crystal & symmetry & case & method & remark & result & lab value \\
\hline
(100)-oriented tetragonal YFe$_2$Si$_2$ surface & I4/mmm & slab thickness = 3.9 Å & PBE & doubtful: it includes the strain energy of another functional's geometry & surface energy γ 2.18 J/m2 & - \\
Al3Zn & P63/mmc & - & SevenNet-0 (machine-learned potential) & - & bulk modulus B 64 GPa & - \\
(110)-oriented rocksalt ZrN surface & - & slab thickness = 4.8 Å & PBEsol & - & average nearest-neighbor distance ⟨d$_{NN}$⟩ 2.208 angstrom; film thickness measured between the outermost atomic centers 3.080 angstrom; shortest interatomic contact 2.189 angstrom & - \\
orthorhombic CsRbAg$_4$I$_6$ & Amm2 & - & PBEsol & - & formation energy per atom -0.81 eV per atom & - \\
Nb$_2$S$_2$TeSe & - & 2D sheet & PET-MAD-S 1.6 (machine-learned potential) & - & mixing energy relative to isostructural NbSSe and NbSTe sheets 3.865 meV per atom & - \\
monoclinic In$_2$Al$_2$N$_3$As & Cm & - & PBEsol & - & volume per atom 15.3 Å^3/atom & - \\
(001)-oriented orthorhombic IrPt$_2$ surface & Immm & slab thickness = 12.5 Å & PBE & - & electronic DOS in a window of about ±0.2 eV centered on the Fermi energy 1.848 states/eV per atom & - \\
orthorhombic Ta$_2$Ag & Cmmm & neutral tantalum-on-silver antisite, Ag-rich limit, 36-atom supercell & PBE & - & E$_{form}$ -1.09 eV & - \\
tetragonal GeC$_3$ & P$\bar{4}$m2 & - & MACE-MPA-0 (machine-learned potential) & - & volume per atom 8.7 Å^3/atom & - \\
monoclinic Y$_3$In$_2$Al$_3$N$_8$ & Cm & - & PBEsol & - & static k value 44.4 & - \\
orthorhombic Hf$_4$CN$_2$ & Cmme & neutral vacancy on the hafnium sublattice (next to 4 N), 28 atoms per supercell & PBEsol & - & electronic DOS in a window of about ±0.4 eV centered on the Fermi energy 0.390 states/eV per atom & - \\
TlGaSeTe & R3m & sheet, 3 layers & PBEsol+D3 & - & cleaving energy 0.49 J/m2 & - \\
hexagonal ordered In$_{0.5}$Ga$_{0.5}$S & P$\bar{6}$m2 & neutral lithium at an interstitial site, 32-atom supercell, elemental reference states & MACE-MPA-0+D3(BJ) (machine-learned potential) & - & E$_{form}$ -1.68 eV & - \\
NaBiAsBr & R3m & neutral Br vacancy, 28-atom cell, from the pure elements & r²SCAN+D3(BJ) & - & E$_{form}$ 3.28 eV & - \\
ZnTe & F-43m & (110) surface, 10.9 Å film & CHGNet 0.3.0 (machine-learned potential) & - & surface energy γ 0.09 J/m2 & surface energy 0.56 J/m² ((110) face, fracture energy, fracture experiments) \\
monoclinic WSSe & Cm & 2D sheet, 1 layer thick & vdW-DF-cx & doubtful & E$_{vac}$ − E$_{VBM}$ 5.89 eV & - \\
(10$\bar{1}$0)-oriented hcp Hf surface & - & slab thickness = 16.4 Å & PET-OMAD-S (machine-learned potential) & - & surface energy γ 1.78 J/m2 & - \\
(11$\bar{2}$0)-oriented trigonal Al$_3$P$_2$As surface & P3m1 & slab thickness = 5.9 Å & PBE & - & E$_{vac}$ − E$_{VBM}$ 5.48 eV & - \\
orthorhombic Si$_8$CGe$_7$ & Amm2 & arsenic on the germanium site (site 2 of 4), x_As = 14.3% & RPBE & - & electronic DOS in a window of about ±0.4 eV centered on the Fermi energy 0.142 states/eV per atom & - \\
(10$\bar{1}$1)-oriented rhombohedral Bi surface & R$\bar{3}$m & slab thickness = 15.1 Å & SevenNet-0 (machine-learned potential) & - & surface energy γ 0.19 J/m2 & Bi (phase not stated): mean surface energy 0.55 J/m² (523 K, approximate value) \\
Al$_2$Ga$_2$Te$_2$SeS & - & 2D sheet & PBE & doubtful & E$_{vac}$ − E$_{CBM}$ 4.09 eV & - \\
TaSi2C3 & P3m1 & - & PBEsol & - & electronic DOS in a window of about ±0.2 eV centered on the Fermi energy 0.399 states/eV per atom & - \\
orthorhombic Sc$_4$AlInN$_6$ & Cmmm & neutral vacancy on the nitrogen sublattice (site 1 of 4), 24-atom supercell, elemental reference states & AM05 & doubtful: it includes the strain energy of another functional's geometry & E$_{form}$ 2.23 eV & - \\
brookite (TiO$_2$) & - & (010) slab, slab thickness = 4.6 Å & PBEsol & - & surface energy γ 0.80 J/m2 & TiO2 (brookite, Pbca): mean surface energy 1 J/m² (calorimetry) \\